Calculated properties

* orthorhombic MgHg4Te5 (space group F222, No. 22), Ga atom occupying a Hg lattice site (site 1 of 2), 1 in 12: PET-OMAD-S (machine-learned potential) substitution energy E_sub -0.22 eV
* tetragonal RbK2TaO8 (space group I-4, No. 82): DFT (PBEsol) (remark: doubtful) direction-averaged hole mass mh (harmonic mean) 3.882 m₀
* tetragonal B2SbP (space group P-4m2, No. 115): DFT (PBE) volume per atom 14.8 A^3/atom
* antifluorite Mg2Ge (space group Fm-3m), (111) surface, 11.1 Å film: HSE06@PBE VBM depth below vacuum 3.53 eV
* orthorhombic RuFe2 (space group Fmmm, No. 69): SevenNet-0 (machine-learned potential) min. optical phonon freq. at Γ (imag. as negative) 74.25 cm⁻¹
* hexagonal GaBNAs (space group P-6m2, No. 187): HSE06@PBE theoretical energy gap 1.03 eV
* orthorhombic SnSiO4 (space group C2221, No. 20), (110) face, 15.3 Å film: r2SCAN+D3(BJ) VBM depth below vacuum 8.71 eV
* orthorhombic TaVN2 (space group Imm2, No. 44), (100) face, 4.3 Å film: DFT (PBEsol) DOS within ~0.2 eV of EF 1.074 states/eV per atom
* monoclinic hafnium zirconate (space group Pc, No. 7), (010) face, 15.7 Å film: HSE06@PBE theoretical energy gap 5.65 eV
* rhombohedral Bi2LaFeO6 (space group R3, No. 146): r2SCAN meta-GGA maximum spin magnetic moment on a single atom 4.083 μ_B
* BiTaSe4, nanosheet: WC DOS within ~0.4 eV of EF 0.303 states/eV per atom
* CoAgAl2 (space group P4/mmm), (110) surface, 6.0 Å film: DFT-LDA (remark: doubtful: it includes the strain energy of another functional's geometry) surface energy per unit area 1.91 J m⁻²